Simulation summary

Ag3 Cs2 H5 (space group C2/m) by DFT (PBEsol) (remark: without LO-TO splitting) → highest-frequency Γ mode without LO–TO splitting 1470 cm⁻¹
As2 Bi2 Ga3 In1 (space group Amm2) by PET-MAD-S 1.6 (machine-learned potential) → cell volume per atom 29 A^3/atom
Ru2 Ta1 (space group Cmmm) by OFR2 → cell volume per atom 15 A^3/atom
GaSiSb (space group P-3m1) by DFT (PBEsol) (remark: without LO-TO splitting) → highest-frequency Γ mode without LO–TO splitting 403 cm⁻¹
Ag1 B2 Cu1 S4 (space group I4̄), (100) in-plane biaxial strain of +1.2% by PBEsol+U → cell volume per atom 15 A^3/atom
Pb2SnSe2Te (space group P-3m1) by DFT (PBEsol) → lowest Γ-point phonon frequency excluding acoustic modes (imaginary reported as negative) 23.56 cm⁻¹
Hg3 S1 Te3 Zn1 (space group R3m), (112̄0) in-plane biaxial strain of -1.2% by hybrid DFT (HSE06) → cell volume per atom 31 A^3/atom
Cl4 Na1 O1 Sb1 (space group C2/m) by rVV10 → enthalpy of formation -1.2 eV atom⁻¹